Calculated properties

## amorphous InGaZnO4 of low density (5.53 g/cm³), Zn atom (bonded to 4 O at 1.92 to 2.03 Å), defect-free, quenched sample 3
r2SCAN with semicore states results
remark: such values missed their lab check; a learned potential made the glass; the sign means little, as η is near 1
⁶⁷Zn quadrupole coupling constant (C_Q): 14.1 MHz

## a-InGaZnO (In:Ga:Zn = 5:1:6), Zn atom (bonded to 4 O at 1.97 to 2.06 Å), quenched, defect-free, sample ID 1
r2SCAN with semicore states results
remark: such values missed their lab check; a learned potential made the glass
⁶⁷Zn quadrupole coupling constant (C_Q): 34.8 MHz

## amorphous In-Ga-Zn oxide (In:Ga:Zn = 2:1:3), Zn atom (neighbours O at 1.98, 2.00 and 2.02 Å; H at 1.59 Å; nearest metal In at 2.87 Å; 1.59 Å from the defect) at an O vacancy holding one H (charge +1; as H on metal; the missing O was bonded to 1 In and 2 Zn; nearest metals Zn at 2.0 Å, Zn at 2.2 Å, In at 2.5 Å, Zn at 3.0 Å and In at 3.1 Å)
LAK on r2SCAN geometries results
remark: such values missed their lab check; a learned potential made the glass
⁶⁷Zn quadrupole coupling constant (C_Q): -21.6 MHz
electric field gradient asymmetry parameter: 0.36

## a-InGaZnO (In:Ga:Zn = 1:3:6), Zn atom (with a share of the trapped electrons; neighbours O at 1.97, 1.98 and 2.02 Å; nearest metal Zn at 2.34 Å; 3.72 Å from the defect) at interstitial H (charge -1; as a hydroxyl; nearest metals Zn at 2.4 Å, Zn at 2.5 Å, Ga at 2.8 Å, Ga at 2.9 Å and Zn at 2.9 Å)
LAK on r2SCAN geometries results
remark: such values missed their lab check; a learned potential made the glass; it may ionize in a larger cell; metals trap two of the electrons, and in HSE06 such forms are almost never as stable as charge +1
⁶⁷Zn quadrupole coupling constant (C_Q): 11.4 MHz
electric field gradient asymmetry parameter: 0.81